Simulation summary

[HSE06] monoclinic InGaZnO₄ in P2/m, No. 10, diffusion of interstitial iron, ordered crystalline, charge state +2, unpaired electrons: 4: barrier to migration in the [0 1 0] direction = 0.39 eV
[HSE06] Si, Ga migration by the vacancy mechanism, diamond-cubic, on Si's site, paired with a vacancy of Si, charge 0, unpaired electrons: 1 (remark: this method missed its lab check): E_mig for diffusion in three dimensions = 1.55 eV
[CCSD(T) embedded in RPA+] Y₃Al₅O₁₂, diffusion of interstitial carbon, garnet, charge state +4 (remark: this method missed its lab check): E_mig for diffusion in three dimensions = 2.19 eV
[CCSD(T) embedded in RPA+] MoS2, N migration by the vacancy mechanism, bulk 2H, on S's site, paired with a vacancy of S, charge +1 (remark: In r2SCAN, at the highest saddle, a mostly empty level lies below the host's valence edge, so the defect may not quite hold this charge there; The program warned of gap_may_close; The region's orbitals weren't clearly set apart from the rest in both structures, so the two regions may not be alike; The program warned of embedding_orbital_count_uncertain and gap_may_close; this method missed its lab check): migration barrier in the (0 0 1) plane = 3.25 eV
[RPA+ on r²SCAN's orbitals] YOF, diffusion of interstitial hydrogen, rhombohedral, charge state -1 (remark: this method missed its lab check): E_mig for diffusion in three dimensions = 1.31 eV
[HSE06] cubic SiGe in F4̄3m, No. 216, diffusion of interstitial gold, ordered zinc-blende, charge state +1: barrier to long-range migration in three dimensions = 0.31 eV
[r²SCAN on a learned potential's paths] WRu7 in P-6m2, Ru migration by the vacancy mechanism, path: the easiest: diffusion barrier = 2.17 eV
[RPA+ on HSE06's orbitals] ZnS, diffusion of interstitial titanium, zinc-blende, charge state +2, unpaired electrons: 2 (remark: this method missed its lab check): E_mig for diffusion in three dimensions = 1.24 eV
[RPA+ on HSE06's orbitals] SiC, O migration by the interstitial mechanism, 4H, charge 0 (remark: The program warned of gap_may_close; this method missed its lab check): migration barrier in the (0 0 1) plane = 2.91 eV
[r2SCAN] Ge, Cu migration by the interstitial mechanism, diamond-cubic, charge +1 (remark: The lowest form's or the saddle's largest moves, in the smaller cell and then in HSE06, add up to over 0.8 Å, so HSE06's value is less sure): E_mig for diffusion in three dimensions = 0.07 eV
[r²SCAN on a learned potential's paths] cubic Cu₇Ag in Fm3̄m, No. 225, copper vacancy migration, path: the easiest: diffusion barrier = 0.71 eV
[r2SCAN] MgO, diffusion of interstitial antimony, charge state +5 (remark: 1 of the search's elastic bands or relaxations gave no result, which could hide a lower path; In r2SCAN another form that isn't compact lies up to 0.5 eV below the one that the barrier counts from): barrier to long-range migration in three dimensions = 3.92 eV